Simulation summary

Crystal & Space group & Case & Method & Remark & Result \\
\hline
Ba$_3$CoRu$_2$O$_9$ & Cmcm & at 300 kelvin & r²SCAN+U & - & κ$_L$,a 3.3 W/m-K; κ$_{lat}$ (b axis) 3.5 W/m-K; lattice thermal conductivity κ$_l$ in the c direction 3.4 W/m-K \\
beta-calcium chromite & - & at 600 kelvin & r²SCAN+U & - & median MFP of heat-carrying phonons 19 nm; median velocity of the phonons responsible for heat conduction 4.5 km/s; median lifetime of the phonons responsible for heat conduction 3.5 ps \\
scandium(III) selenide & R$\bar{3}$ & at 600 kelvin & r²SCAN & - & third-order force as a percentage of the second-order force for classical thermal displacements 26; 100 × τ$_{4ph}$⁻¹/τ$_{total}$⁻¹ for heat-carrying modes 8; percentage of κ$_{lat}$ carried by phonon coherences 12 \\
MgSi$_2$B$_{12}$ & Pnma & - & r²SCAN & - & maximum phonon frequency 1004 cm⁻¹; phonon band centre 625 cm⁻¹; Θ$_D$ from the first moment of the phonon DOS 1198 K; maximum phonon gap width Δω$_{max}$ 21 cm⁻¹; zero-point energy (ZPE) 116.2 meV per atom; mass-specific isochoric heat capacity at 298 K 0.907 J g⁻¹ K⁻¹ \\
hafnium trisulfide & P2$_1$/m & - & r²SCAN & - & Fröhlich coupling constant α$_h$ 0.74; electron Fröhlich coupling constant 0.75 \\
NaDyNiWO$_6$ & P2$_1$ & - & r²SCAN+U and HSE06 & - & second-order elastic constant C$_{44}$ 74.4 GPa; second-order elastic constant C$_{55}$ 70.6 GPa; second-order elastic constant C$_{66}$ 79.5 GPa; second-order elastic constant C$_{15}$ 4.7 GPa; second-order elastic constant C$_{25}$ -2.7 GPa; second-order elastic constant C$_{35}$ 11.7 GPa \\
Ag$_3$NbTe$_4$ & P$\bar{4}$3m & - & r²SCAN+rVV10 and r²SCAN & - & α$_e$ 0.313; polaron binding energy for electrons 4.4 meV; conduction-band polaron mass 1.1 m_0; dimensionless Fröhlich hole–phonon coupling constant 0.220; hole polaron binding energy 3.1 meV; polaron effective mass m$_p$* (holes) 0.57 m_0 \\
lead iodate & Pbcn & - & r²SCAN+rVV10 & - & rms displacement u$_{rms}$ of Pb along [100] at T = 298 K 0.120 angstrom; √⟨u_b²⟩ of Pb at 298 K 0.104 angstrom; u$_{rms}$ of Pb along c at 298 K 0.116 angstrom; rms displacement u$_{rms}$ of I along [100] at T = 298 K 0.085 angstrom; √⟨u_b²⟩ of I at 298 K 0.086 angstrom; u$_{rms}$ of I along c at 298 K 0.089 angstrom \\
Rb$_2$AgSb & Cmcm & at 300 kelvin & r²SCAN+rVV10 & - & third-order force as a percentage of the second-order force for classical thermal displacements 26; 100 × τ$_{4ph}$⁻¹/τ$_{total}$⁻¹ for heat-carrying modes 21; percentage of κ$_{lat}$ carried by phonon coherences 13 \\
Ga$_5$As$_2$PS$_3$ & Pmm2 & - & r²SCAN & without LO-TO splitting & highest-frequency Γ mode without LO–TO splitting 416 cm⁻¹ \\
CaNi$_2$Fe(PO$_4$)$_3$ & Imma & - & r²SCAN+U & - & first-neighbor distance r(P–O) 1.52 angstrom; first-neighbor distance r(Fe–O) 1.95 angstrom; first-neighbor distance r(Ni–O) 2.05 angstrom; first-neighbor distance r(Ca–O) 2.58 angstrom \\
silver(I) arsenate & P$\bar{4}$3n & electrons in the conduction band & r²SCAN+SOC & The undoped crystal's own electrons and holes change the coefficient by 10 μV/K or more up to 10¹⁹ per cm³ at 300 K, up to 10¹⁹ at 600 K and up to 10²⁰ at 900 K, and the second set's often at heavier doping and lower temperature too. Those values hang on the gap, and on giving electrons and holes the same relaxation time. r2SCAN usually makes a gap too narrow. HSE06 gives these bands a gap of 1.23 eV & (PF/τ)_max (300 K) 1.9 ×10¹⁰ W/(m K² s); (PF/τ)_max (600 K) 5.3 ×10¹⁰ W/(m K² s); (PF/τ)_max (900 K) 9.4 ×10¹⁰ W/(m K² s) \\